DFT results

formula & space group & theory & result \\
\hline
Fe$_3$Ta & P4/mmm, tetragonal & DFT (r2SCAN) & bulk modulus 186 GPa \\
RhTaZn & P4/nmm, tetragonal & DFT (r2SCAN) & energy above competing phases 9 meV/atom; states at Fermi level 0.44 per eV per atom \\
NiFeInO4 & Pc & r²SCAN+U & formation energy -1.6 eV per atom \\
N$_2$NiW & P6$_3$/mmc, hexagonal & DFT (r2SCAN) & formation energy -0.3 eV per atom \\